First-principles data

We ran DFT (r2SCAN) on AgTiF5 (C2/c) and found that its silver 4d occupation number per atom is 9.9, its normalized first moment of the occupied Ag 4d projected density of states about the VBM is -0.76 eV, its titanium 3d occupation number per atom is 1.7, its normalized first moment of the occupied Ti 3d projected density of states about the VBM is -5.56 eV, its fluorine 2p occupation number per atom is 5.5 and its normalized first moment of the occupied F 2p projected density of states about the VBM is -4.52 eV.